First-principles data

crystal  symmetry  functional  remark  result
Ni2Pd3  R-3m  r2SCAN  -  energy relative to competing phases 23 meV atom⁻¹; N(E_F) 0.46 per eV per atom
NaGaCr2O4  P3m1  r2SCAN+U  -  energy relative to competing phases 46 meV atom⁻¹
CsInPo2  I4/mcm  r2SCAN+rVV10  -  energy relative to competing phases -65 meV atom⁻¹
GeNiO12Ru2Sm2  P312  r2SCAN+rVV10  -  energy relative to competing phases 9 meV atom⁻¹
ordered ReBr0.5Cl3.5  P2/c  r2SCAN+rVV10  -  energy relative to competing phases 1 meV atom⁻¹
Al3VZr2  P6_3/mmc  r2SCAN  -  energy relative to competing phases 23 meV atom⁻¹; N(E_F) 0.21 per eV per atom
Cd3HgTe5Tl2  Cm  r2SCAN+rVV10  -  energy relative to competing phases 27 meV atom⁻¹; E_coh per atom 2.38 eV atom⁻¹
Fe6InO18Rh5  P-31m  r2SCAN+U  -  energy relative to competing phases 40 meV atom⁻¹
As2CdSn2  R-3m  r2SCAN+rVV10  with spin-orbit coupling  energy relative to competing phases 43 meV atom⁻¹
Al5Fe2Ge3  P3m1  r2SCAN  -  energy relative to competing phases 49 meV atom⁻¹; N(E_F) 0.26 per eV per atom
LaPd2Ti4  P4/nmm  r2SCAN  -  energy relative to competing phases 150 meV atom⁻¹; E_coh per atom 4.70 eV atom⁻¹; N(E_F) 0.98 per eV per atom
Al12Be2Na2Ni7O36Sc  Pm  r2SCAN  -  energy relative to competing phases 42 meV atom⁻¹
Be19Rh40Si21  I4/m  r2SCAN  -  energy relative to competing phases 36 meV atom⁻¹; E_coh per atom 5.67 eV atom⁻¹
Ga2Mn2O5  P6_3/mmc  r2SCAN+U  -  energy relative to competing phases 107 meV atom⁻¹
Ti9PbSi2C6  R3m  r2SCAN  -  energy relative to competing phases 16 meV atom⁻¹; N(E_F) 0.33 per eV per atom
Pt3HgCd2  Cmcm  r2SCAN  with spin-orbit coupling  energy relative to competing phases 31 meV atom⁻¹
vanadium(III) oxyfluoride  P-1  r2SCAN+U  -  energy relative to competing phases 53 meV atom⁻¹
AsLiMoS  R3m  r2SCAN+rVV10  -  energy relative to competing phases 65 meV atom⁻¹
C23F12K2NPSi  P1  r2SCAN+rVV10  -  energy relative to competing phases 33 meV atom⁻¹
Mn3NiSi4  P21  r2SCAN  -  energy relative to competing phases 28 meV atom⁻¹
BaGa2GeTe5  P-1  r2SCAN  -  energy relative to competing phases 42 meV atom⁻¹; E_coh per atom 3.26 eV atom⁻¹; N(E_F) 0.02 per eV per atom
Ga6Mn2P  Cmm2  r2SCAN  -  energy relative to competing phases 77 meV atom⁻¹; E_coh per atom 3.16 eV atom⁻¹; N(E_F) 0.26 per eV per atom
Al4AuPt4Rh2Y  I4/mmm  r2SCAN  -  energy relative to competing phases 17 meV atom⁻¹; N(E_F) 0.23 per eV per atom
AlBi2CuS5  Cmc2_1  r2SCAN+rVV10  -  energy relative to competing phases 34 meV atom⁻¹; E_coh per atom 3.80 eV atom⁻¹
Ba2KNb2O9Ru  P2/m  r2SCAN  -  energy relative to competing phases 24 meV atom⁻¹; N(E_F) 0.10 per eV per atom
Zn3AlCrN4  P21/c  r2SCAN  -  energy relative to competing phases 94 meV atom⁻¹; E_coh per atom 3.90 eV atom⁻¹
beta-BiFeO3  Pnma  HSE06  with spin-orbit coupling  energy relative to competing phases 73 meV atom⁻¹
GeRh2Sn6  P-3m1  r2SCAN  -  energy relative to competing phases 21 meV atom⁻¹; N(E_F) 0.28 per eV per atom
As4Ga7GeNi12  P-6m2  r2SCAN  -  energy relative to competing phases 47 meV atom⁻¹; E_coh per atom 4.11 eV atom⁻¹; N(E_F) 0.45 per eV per atom
MnNiSc6  Imm2  r2SCAN  -  energy relative to competing phases 29 meV atom⁻¹; N(E_F) 0.81 per eV per atom
Fe2(S2)(SO4)2·22H2O  P-1  r2SCAN+rVV10  -  energy relative to competing phases 25 meV atom⁻¹
AlFeMn  I4mm  r2SCAN  -  energy relative to competing phases 96 meV atom⁻¹; N(E_F) 1.09 per eV per atom